Simulation summary

## Au3In2Bi [#63]
HSE06 hybrid DFT results
remark: doubtful: it includes the strain energy of another functional's geometry
formation energy: -0.16 eV per atom

## Mn3Fe5 [#25]
rev-vdW-DF2 results
remark: doubtful: it includes the strain energy of another functional's geometry
formation energy: -0.04 eV per atom

## Ga2Al4P3Sb3 [#115]
PET-MAD-S 1.6 (machine-learned potential) results
formation energy: -0.38 eV per atom

## BaAgCuSb2 [#129]
PET-OMat-S (machine-learned potential) results
formation energy: -0.49 eV per atom

## AuSn2Sb [#160]
r2SCAN+rVV10 results
remark: doubtful: it includes the strain energy of another functional's geometry
formation energy: 0.00 eV per atom

## CeCoSb2 [#129]
SevenNet-0 (machine-learned potential) results
formation energy: -0.66 eV per atom

## triclinic bismuth niobate
SevenNet-0 (machine-learned potential) results
formation energy: -2.10 eV per atom

## PoSe3 [#229]
DFT (PBEsol) results
formation energy: 0.07 eV per atom

## yttrium tetraboride [#127]
DFT-LDA results
remark: doubtful: it includes the strain energy of another functional's geometry
formation energy: -0.63 eV per atom
experiment: formation enthalpy -261.7 kJ/mol (UB4 type, 298 K, reaction calorimetry with Pt)

## TiTaNi2Al2Si2 [#25]
MACE-MPA-0 (machine-learned potential) results
formation energy: -0.38 eV per atom

## Sc6Ru5 [Immm]
r2SCAN meta-GGA results
formation energy: -0.52 eV per atom

## ordered Y2NBr0.5Cl2.5 [#8]
DFT (PBEsol) results
formation energy: -2.21 eV per atom